ordered CuIn0.5Al0.5Te2 (I-42m), (100) surface plane, film 6.1 angstroms in thickness by hybrid DFT (HSE06) -> calculated energy band gap 1.68 eV
In2PSb (Cm), (010) surface, 10.9 Å film by DFT (PBEsol) -> VBM depth below vacuum 4.84 eV
InO4Pd2 (I4_1/a), neutral indium monovacancy, 28-atom simulation cell, with respect to the elemental phases by mBEEF (remark: doubtful: it includes the strain energy of another functional's geometry) -> formation enthalpy 7.55 eV
L12 Rh3Ti, (111) surface plane, film 6.6 angstroms in thickness by r2SCAN+SOC -> density of states N(E) averaged over approximately EF ± 0.2 eV 1.159 states/eV per atom
BaGe2Pd (R-3m), (11-20) surface plane, film 4.3 angstroms in thickness by r2SCAN+SOC (remark: doubtful) -> density of states N(E) averaged over approximately EF ± 0.2 eV 0.498 states/eV per atom
Cl3Cs2I3Zr (Fmm2), substitutional tellurium impurity at the chlorine site (site 2 of 2), Te doping level: 16.7% by Hartree-Fock -> calculated largest spacing between adjacent energy levels near the Fermi level 7.480 eV, calculated E_gap (HOMO-LUMO) 7.480 eV
AgCs2I6La, (10-10) thin film, ~7 Å thick by SG4 -> electron affinity (EA) 2.24 eV
Al11RuY (P-1), neutral yttrium antisite on the aluminum site (next to 10 Al), 26-atom host supercell by DFT (r2SCAN) -> density of states N(E) averaged over approximately EF ± 0.4 eV 0.401 states/eV per atom